Computed values

According to MACE-MPA-0 (machine-learned potential), a neutral indium vacancy (site 3 of 3) in In$_{3}$AlO$_{6}$ (R3) (40-atom cell, μ$_{i}$ = μ$_{i}$(pure element)) has a ΔE$_{f}$ of 6.65 eV.

According to HSE06@PBE, the (10$\bar{1}$0) face of AgCl (P6$_{3}$mc) (d$_{slab}$ = 3.6 Å) has an electron affinity of 3.34 eV. Measurements on AgCl (Fm-3m) find an electron affinity of 3 eV.

According to HSEsol, the (0001) face of geikielite (MgTiO$_{3}$) (d$_{slab}$ = 13.9 Å) has an ionization potential (IP) of 6.80 eV.

At the DFT-PBEsol level, Pt$_{2}$GeSi (Pmc2$_{1}$) shows a DOS within ~0.4 eV of E$_{F}$ of 0.252 states/eV per atom.

According to DFT-PBE, a (001) film of ScLuO3 (about 12 Å thick (on the ordered crystal's own axes), with S for the outermost O) has an electron affinity of 4.16 eV.

At the HSE06@PBE level, CuPt-ordered In$_{2}$PAs shows a calculated bandgap energy of 0.73 eV.

At the DFT-PBEsol level, IrAl$_{3}$ (Pm$\bar{3}$m) shows a volume of 14.2 Å^3/atom.

According to r2SCAN+SOC, Na$_{2}$Au (I4/mcm) (remark: doubtful: it includes the strain energy of another functional's geometry) has a formation enthalpy of -0.27 eV per atom.

According to DFT-PBEsol, the (010) surface of CoNiSi (Pnma) (3.6 Å film) has an electron work function of 4.71 eV.

According to PET-MAD-S 1.6 (machine-learned potential), In$_{2}$AlGaS$_{6}$ (R3) has a transverse acoustic velocity v$_{T}$ in polycrystalline form of 2.556 km s⁻¹ and a Debye temperature Θ$_{D}$ from the average sound velocity of 316.0 K.

At the DFT-PBE level, ScAgSn (P$\bar{6}$2m) (remark: doubtful: it includes the strain energy of another functional's geometry) shows a formation enthalpy of -0.45 eV per atom.

According to rVV10, MoReS3Se (Pm) has a volume of 19.0 Å^3/atom.

According to DFT-r2SCAN, Rb$_{2}$LiInCl$_{6}$ (R$\bar{3}$m) has an electron effective mass of 0.81 m₀.

According to PET-OMat-S (machine-learned potential), RuCuAl$_{4}$ (P4/nmm) has an elastic tensor component C$_{11}$ of 149.5 GPa, an elastic tensor component C$_{12}$ of 80.00 GPa, an elastic tensor component C$_{13}$ of 90.15 GPa, an elastic tensor component C$_{33}$ of 143.7 GPa and an elastic tensor component C$_{44}$ of -2.14 GPa.

According to HSE06@PBE, the (010) face of CdHg$_{2}$Zn$_{3}$Se$_{6}$ (Cm) (d$_{slab}$ = 12.7 Å) has a calculated bandgap energy of 1.63 eV.

According to DFT-PBEsol, the (010) face of HfTiN (Cmmm) (d$_{slab}$ = 11.2 Å) has a DOS within ~0.2 eV of E$_{F}$ of 0.817 states/eV per atom.

According to DFT-PBEsol, the (110) face of inverse Heusler Fe$_{2}$NiSi (d$_{slab}$ = 3.9 Å) has a magnetic moment of 1.22 Bohr magnetons per atom.

At the DFT-r2SCAN level, a neutral chlorine vacancy (1-fold site) in KSn$_{2}$Cl$_{5}$ (Fmmm) (32-atom cell, μ$_{i}$ = μ$_{i}$(pure element)) (remark: doubtful: it includes the strain energy of another functional's geometry) shows a ΔE$_{f}$ of 2.86 eV.

According to GFN1-xTB (tight binding), phosphorus at the selenium position (site 1 of 4) in NbW$_{2}$MoSe$_{8}$ (Pmm2) (1-in-16 replacement) has a DOS within ~0.4 eV of E$_{F}$ of 0.503 states/eV per atom.

At the LDA (VWN) level, the (010) face of TiSi (Cmmm) (d$_{slab}$ = 10.3 Å) shows a DOS within ~0.2 eV of E$_{F}$ of 0.734 states/eV per atom.

At the DFT-PBEsol level, the (11$\bar{2}$0) face of 2H-AlN (d$_{slab}$ = 9.3 Å) shows an ionization potential (IP) of 5.90 eV. In experiments on AlN (P63mc), the ionisation energy is 9.5 eV (air-exposed epitaxial film, unchanged after sputter and anneal, synchrotron ARUPS).

According to DFT-PBEsol, the (100) surface of FeTeSe (Pmn21) (9.3 Å film) (remark: doubtful) has a mean nearest-neighbour (NN) spacing of 2.321 angstrom, a distance between the top and bottom atomic planes of the slab of 7.623 angstrom and a minimum interatomic distance of 2.211 angstrom.

According to DFT-r2SCAN, Cs$_{3}$Cd$_{2}$PbF$_{9}$ (P$\bar{3}$m1) has a reciprocal of the direction-averaged inverse hole effective mass of 1.139 m₀ and a ΔH$_{mix}$ relative to CsPbF$_{3}$ (Pm$\bar{3}$m) and CsCdF$_{3}$ (Pm$\bar{3}$m) of -2.695 meV/atom.

According to PBE+D3(BJ), Si$_{3}$GeC$_{2}$O$_{4}$ (C2) has an average distance d$_{avg}$ from Ge to the 4 nearest atoms of 1.874 angstrom and an average distance d$_{avg}$ from Si to the 4 nearest atoms of 1.765 angstrom.